Compound, Symmetry, measured, Method, Result
MgPd2Zn, P4/mmm, -, PBEsol, crystal density 8.70 g/cm³; DOS at the Fermi level 0.23 per eV per atom
LiGaTeS, No. 9, -, r2SCAN, crystal density 3.98 g/cm³; decomposition energy (negative if stable) 28 meV per atom; atomisation energy per atom 3.35 eV/atom
In2SiF6, No. 12, -, r2SCAN+rVV10, crystal density 4.58 g/cm³; decomposition energy (negative if stable) 8 meV per atom; atomisation energy per atom 4.49 eV/atom
defect chalcopyrite zinc gallium telluride, -, "density 5.67 g/cm³ (defect chalcopyrite, structure type marked uncertain)", r2SCAN, crystal density 5.51 g/cm³; atomisation energy per atom 2.79 eV/atom
ZnFe6O7, No. 5, -, r2SCAN+U, crystal density 5.96 g/cm³; decomposition energy (negative if stable) 31 meV per atom
CLYC (CLYC), -, density 3.31 g/cm³, r2SCAN+rVV10, crystal density 3.41 g/cm³; decomposition energy (negative if stable) -28 meV per atom; atomisation energy per atom 4.08 eV/atom
rock-salt yttrium arsenide, No. 225, density 5.59 g/cm³ (cubic), r2SCAN, crystal density 5.51 g/cm³; DOS at the Fermi level 0.08 per eV per atom
La3Sn2Ge3, No. 63, -, r2SCAN+rVV10, crystal density 6.70 g/cm³; decomposition energy (negative if stable) 49 meV per atom; atomisation energy per atom 4.79 eV/atom; DOS at the Fermi level 0.42 per eV per atom
calcium chlorite (Ca(ClO2)2), No. 2, Ca(ClO2)2 (phase not stated): density 2.71 g/cm³ (298 K), r2SCAN+rVV10, crystal density 2.93 g/cm³; decomposition energy (negative if stable) 293 meV per atom; atomisation energy per atom 3.27 eV/atom
NaZnScSe3, R3m, -, r2SCAN, crystal density 4.45 g/cm³; decomposition energy (negative if stable) 26 meV per atom; atomisation energy per atom 3.85 eV/atom
Re3BeAlSi4, No. 5, -, r2SCAN, crystal density 10.29 g/cm³; atomisation energy per atom 5.81 eV/atom
MgHfS2, No. 194, -, r2SCAN, crystal density 6.46 g/cm³; decomposition energy (negative if stable) 150 meV per atom
NiSiSe, No. 29, -, r2SCAN, crystal density 5.97 g/cm³; decomposition energy (negative if stable) 202 meV per atom; atomisation energy per atom 4.27 eV/atom
Rb2HfI6, No. 87, -, r2SCAN+rVV10, crystal density 4.92 g/cm³; decomposition energy (negative if stable) -49 meV per atom; atomisation energy per atom 3.28 eV/atom
alpha-gallium phosphate, -, density 3.567 g/cm³ (trigonal), PBEsol, crystal density 3.52 g/cm³
PtPb3Bi, No. 136, -, r2SCAN+rVV10, crystal density 12.60 g/cm³; decomposition energy (negative if stable) 4 meV per atom; atomisation energy per atom 3.75 eV/atom; DOS at the Fermi level 0.39 per eV per atom